Simulation summary

Calculations on Mg8In2Sb in No. 12 with r2SCAN meta-GGA yield an interband contribution to ε_2 at 3 eV of 7.7 and an interband contribution to ε_2 at 5 eV of 1.7. Calculations on Mg2Pd2Au in No. 36 with r2SCAN meta-GGA yield an interband contribution to ε_2 at 0.5 eV of 112, an interband contribution to ε_2 at 0.75 eV of 67, an interband contribution to ε_2 at 1 eV of 38, an interband contribution to ε_2 at 1.25 eV of 22, an interband contribution to ε_2 at 1.5 eV of 17 and an interband contribution to ε_2 at 2 eV of 11. With r2SCAN meta-GGA, we obtain for TiZn2Sn in No. 123 an interband contribution to ε_2 at 0.5 eV of 18, an interband contribution to ε_2 at 0.75 eV of 17, an interband contribution to ε_2 at 1 eV of 14, an interband contribution to ε_2 at 1.25 eV of 15, an interband contribution to ε_2 at 1.5 eV of 22 and an interband contribution to ε_2 at 2 eV of 21. With r2SCAN meta-GGA, we obtain for Zr2RuRh in P4/mmm an interband contribution to ε_2 at 0.5 eV of 63, an interband contribution to ε_2 at 0.75 eV of 30, an interband contribution to ε_2 at 1 eV of 23, an interband contribution to ε_2 at 1.25 eV of 18, an interband contribution to ε_2 at 1.5 eV of 18 and an interband contribution to ε_2 at 2 eV of 15. With r2SCAN meta-GGA, we obtain for Y5PtSe4 in No. 139 an interband contribution to ε_2 at 3 eV of 3.5 and an interband contribution to ε_2 at 5 eV of 6.5. Calculations on ordered PdGe0.25Si0.75 in No. 6 with r2SCAN meta-GGA yield an interband contribution to ε_2 at 3 eV of 14 and an interband contribution to ε_2 at 5 eV of 9.1. Calculations on La3Ni2Si2 in Immm with r2SCAN meta-GGA yield an interband contribution to ε_2 at 0.5 eV of 59, an interband contribution to ε_2 at 0.75 eV of 43, an interband contribution to ε_2 at 1 eV of 34, an interband contribution to ε_2 at 1.25 eV of 28, an interband contribution to ε_2 at 1.5 eV of 22 and an interband contribution to ε_2 at 2 eV of 17. With r2SCAN meta-GGA, we obtain for LaNi2GaP in No. 129 an interband contribution to ε_2 at 0.5 eV of 75, an interband contribution to ε_2 at 0.75 eV of 34, an interband contribution to ε_2 at 1 eV of 21, an interband contribution to ε_2 at 1.25 eV of 14, an interband contribution to ε_2 at 1.5 eV of 14 and an interband contribution to ε_2 at 2 eV of 12. With r2SCAN meta-GGA, we obtain for Ti5Ir6In in No. 65 an interband contribution to ε_2 at 0.5 eV of 38, an interband contribution to ε_2 at 0.75 eV of 28, an interband contribution to ε_2 at 1 eV of 20, an interband contribution to ε_2 at 1.25 eV of 22, an interband contribution to ε_2 at 1.5 eV of 24 and an interband contribution to ε_2 at 2 eV of 29. With r2SCAN meta-GGA, we obtain for HfTiN in No. 31 an interband contribution to ε_2 at 0.5 eV of 32, an interband contribution to ε_2 at 0.75 eV of 32, an interband contribution to ε_2 at 1 eV of 25, an interband contribution to ε_2 at 1.25 eV of 20, an interband contribution to ε_2 at 1.5 eV of 17 and an interband contribution to ε_2 at 2 eV of 17. Calculations on LaPdCuGe2 in No. 129 with r2SCAN meta-GGA yield an interband contribution to ε_2 at 3 eV of 12 and an interband contribution to ε_2 at 5 eV of 7.3. With r2SCAN meta-GGA, we obtain for ScRhGa in No. 62 an interband contribution to ε_2 at 0.5 eV of 44, an interband contribution to ε_2 at 0.75 eV of 38, an interband contribution to ε_2 at 1 eV of 27, an interband contribution to ε_2 at 1.25 eV of 25, an interband contribution to ε_2 at 1.5 eV of 25 and an interband contribution to ε_2 at 2 eV of 18. Calculations on Ba2RuZnN in No. 123 with r²SCAN+rVV10 yield an interband contribution to ε_2 at 0.5 eV of 4.4, an interband contribution to ε_2 at 0.75 eV of 14, an interband contribution to ε_2 at 1 eV of 26, an interband contribution to ε_2 at 1.25 eV of 29, an interband contribution to ε_2 at 1.5 eV of 22 and an interband contribution to ε_2 at 2 eV of 11. Calculations on Sr2AgIn3Al4 in No. 115 with r2SCAN meta-GGA yield an interband contribution to ε_2 at 0.5 eV of 28, an interband contribution to ε_2 at 0.75 eV of 31, an interband contribution to ε_2 at 1 eV of 18, an interband contribution to ε_2 at 1.25 eV of 24, an interband contribution to ε_2 at 1.5 eV of 24 and an interband contribution to ε_2 at 2 eV of 28. With r2SCAN meta-GGA, we obtain for Ca2RhPd3As4 in No. 115 an interband contribution to ε_2 at 3 eV of 8.1 and an interband contribution to ε_2 at 5 eV of 7.2. With r2SCAN meta-GGA, we obtain for LaNi2GeP in No. 129 an interband contribution to ε_2 at 0.5 eV of 45, an interband contribution to ε_2 at 0.75 eV of 31, an interband contribution to ε_2 at 1 eV of 21, an interband contribution to ε_2 at 1.25 eV of 17, an interband contribution to ε_2 at 1.5 eV of 14 and an interband contribution to ε_2 at 2 eV of 13.